DFT results

## BeMgSi<sub>2</sub>P<sub>4</sub> [I-4]
an optimally tuned hybrid (PBE-based) results
theoretical direct–fundamental bandgap difference (optimally tuned hybrid functional): 0.00 eV
optimally tuned short-range exact-exchange fraction: 24.5 %
spread of the Wannier function used for tuning: 2.75 Å²

## SbSe<sub>2</sub> [C2/m]
an optimally tuned hybrid (PBE-based, with a spin-orbit correction) results
theoretical direct–fundamental bandgap difference (optimally tuned hybrid functional): 0.08 eV